DFT results

FeB-type PtY(010) surface, 9.0 Å thick layer / r2SCAN+rVV10 / average DOS within approximately ±0.2 eV of the Fermi level 0.564 states/eV per atom
HfVS4 [P2/m], sheet, 2 layers / PBE / average DOS within approximately ±0.2 eV of the Fermi level 0.459 states/eV per atom / spin polarization P close to the Fermi level 93.05 % / highest spin magnetic moment among all atomic sites 1.146 Bohr magnetons
tetragonal Au$_3$Pd(100) surface [I4/mmm], 4.1 Å thick layer / LDA (VWN) / average DOS within approximately ±0.2 eV of the Fermi level 0.500 states/eV per atom
PtNiSi [F-43m], (110) surface, 3.9 Å film / PBEsol / average DOS within approximately ±0.2 eV of the Fermi level 0.550 states/eV per atom
Sc$_2$BC$_2$, (110) film, thickness of about 9 Å, with substitution of the outermost Sc by Li / PBEsol / average DOS within approximately ±0.2 eV of the Fermi level 0.375 states/eV per atom
NiCuAl2 [Imm2] / PBEsol / average DOS within approximately ±0.2 eV of the Fermi level 0.375 states/eV per atom / Fermi velocity averaged over the Fermi surface 6.790 10⁵ m/s
Al2Ru [Fm-3m], (110) surface, 4.1 Å film / PBEsol / average DOS within approximately ±0.2 eV of the Fermi level 0.438 states/eV per atom
rhombohedral PtZnAs$_2$ [R3m] / PBEsol / average DOS within approximately ±0.2 eV of the Fermi level 0.493 states/eV per atom / Fermi velocity averaged over the Fermi surface 6.086 10⁵ m/s
trigonal Ge$_2$SiC(11-20) surface [P3m1], 8.8 Å thick layer / PBEsol / average DOS within approximately ±0.2 eV of the Fermi level 0.106 states/eV per atom
orthorhombic ZrSrTe$_6$ [Amm2], sheet, 2 monolayers / PBE+D3(BJ) / average DOS within approximately ±0.2 eV of the Fermi level 0.357 states/eV per atom
rhombohedral RuCo(11-20) surface [R-3m], 6.4 Å thick layer / r2SCAN / average DOS within approximately ±0.2 eV of the Fermi level 1.162 states/eV per atom / spin polarization P close to the Fermi level -17.15 % / highest spin magnetic moment among all atomic sites 1.925 Bohr magnetons
Ag [Fm-3m] / WC / average DOS within approximately ±0.2 eV of the Fermi level 0.263 states/eV per atom / Fermi velocity averaged over the Fermi surface 14.17 10⁵ m/s
ZrC, (110) film, about 8 Å thick, with Nb for the outermost Zr / r2SCAN+SOC / average DOS within approximately ±0.2 eV of the Fermi level 0.381 states/eV per atom
trigonal Zr$_3$CN$_2$(10-10) surface [P-3m1], 5.6 Å thick layer / RPBE / average DOS within approximately ±0.2 eV of the Fermi level 0.511 states/eV per atom
trigonal V$_2$ZrN$_3$(10-10) surface [P-3m1], 5.2 Å thick layer / r2SCAN / average DOS within approximately ±0.2 eV of the Fermi level 0.448 states/eV per atom
orthorhombic MoGeSi(010) surface [Fdd2], 8.8 Å thick layer / r2SCAN / average DOS within approximately ±0.2 eV of the Fermi level 0.495 states/eV per atom
beta-tin-type indium monoantimonide [I-4m2] / LDA / average DOS within approximately ±0.2 eV of the Fermi level 0.407 states/eV per atom / Fermi velocity averaged over the Fermi surface 11.97 10⁵ m/s
monoclinic Sn$_2$Ge$_3$ [C2/m] / PBEsol (remark: doubtful) / average DOS within approximately ±0.2 eV of the Fermi level 0.075 states/eV per atom
cubic IrSi$_2$(111) surface [Fm-3m], 16.4 Å thick layer / r2SCAN / average DOS within approximately ±0.2 eV of the Fermi level 0.388 states/eV per atom
GeCo [Pm-3m] / PBE / average DOS within approximately ±0.2 eV of the Fermi level 0.615 states/eV per atom / Fermi velocity averaged over the Fermi surface 3.772 10⁵ m/s / spin polarization P close to the Fermi level -33.02 % / highest spin magnetic moment among all atomic sites 0.880 Bohr magnetons
tetragonal lithium iron arsenide(100) surface [P4/nmm], 5.6 Å thick layer / PBE (remark: doubtful) / average DOS within approximately ±0.2 eV of the Fermi level 1.114 states/eV per atom
tetragonal GaInSe$_2$ [P4/mmm] / PBEsol+D3(BJ) / average DOS within approximately ±0.2 eV of the Fermi level 0.388 states/eV per atom / Fermi velocity averaged over the Fermi surface 8.418 10⁵ m/s
CaF2-type nickel disilicide(110) surface, 7.7 Å thick layer / LDA / average DOS within approximately ±0.2 eV of the Fermi level 0.249 states/eV per atom
orthorhombic MoW$_2$Ge$_2$Si$_4$ [Imm2] / r2SCAN (remark: doubtful) / average DOS within approximately ±0.2 eV of the Fermi level 0.091 states/eV per atom